DFT results

| Formula | Case | Theory | Remark | Result |
|---|---|---|---|---|
| Ca/O co-substituted zinc-blende Al0.75Sc0.25N with cation-site Ca and anion-site O fractions of 2.08% and 2.08% respectively | fully relaxed, single Al35Sc12CaN47O SQS | LDA | not checked against measurements | unit-cell dimension a 4.472 Å |
| zinc blende ZnS with Mg on 4.17% of the cation sites | stress-free, one quasi-random Zn46Mg2S48 cell | r2SCAN+rVV10 | not checked against measurements | unit-cell dimension a 5.381 Å |
| Ca-Si co-doped h-BN-like AlN (16.7% Ca, 16.7% Si of cation sites), constrained to be planar | epitaxially strained to the (0001) plane of the wurtzite phase at +3% biaxial strain, single Al32Ca8Si8N48 SQS | r2SCAN | not checked against measurements | unit-cell dimension a 3.281 Å; c-axis length 4.457 Å |
| h-BN-like AlN with 6.25% Hf and 2.08% compensating vacancies on the cation sublattice, constrained to be planar | epitaxially strained to the (0001) plane of the wurtzite phase at +1% biaxial strain, single Al44Hf3N48 SQS | r2SCAN+rVV10 | not checked against measurements | unit-cell dimension a 3.170 Å; c-axis length 4.427 Å |